Calculated properties

compound, functional, result
cyclo[CCH(O)CH2CH2CCHCH2CH]* + O* → cyclo[CCH(O)CH2CH2CCHCHCH]* + OH* on Rh(211), rev-vdW-DF2, "C–H distance in the transition state, breaking bond 1.33 angstrom; length of the forming H-O bond in the transition state 1.25 angstrom; magnitude of the imaginary frequency at the transition state in the rigid-slab approximation 1535 1/cm; net adsorbate charge at the transition state from Bader analysis -1.33 e; ZPE correction to Ea,fwd -0.15 eV"
cyclo[CH(O)CHCH2CH2CHCH]* + O* → cyclo[CH(O)CHCH2CHCHCH]* + OH* on Ir(211), rev-vdW-DF2, "C–H distance in the transition state, breaking bond 1.35 angstrom; length of the forming H-O bond in the transition state 1.35 angstrom; magnitude of the imaginary frequency at the transition state in the rigid-slab approximation 1262 1/cm; net adsorbate charge at the transition state from Bader analysis -1.12 e; ZPE correction to Ea,fwd -0.16 eV"
formation of cyclo[CCCHCHCHCH]* and H* from cyclo[CCHCHCHCHCH]* on the Mo(110) facet, rev-vdW-DF2, "C–H distance in the transition state, breaking bond 1.52 angstrom; magnitude of the imaginary frequency at the transition state in the rigid-slab approximation 1023 1/cm; net adsorbate charge at the transition state from Bader analysis -1.56 e; ZPE correction to Ea,fwd -0.15 eV"
*CH3C(C)C(C)CH2 → *CH3C(C)C(C)CH + *H over Ru(10-11), rev-vdW-DF2, "C–H distance in the transition state, breaking bond 1.65 angstrom; magnitude of the imaginary frequency at the transition state in the rigid-slab approximation 886 1/cm; net adsorbate charge at the transition state from Bader analysis -1.38 e; ZPE correction to Ea,fwd -0.16 eV"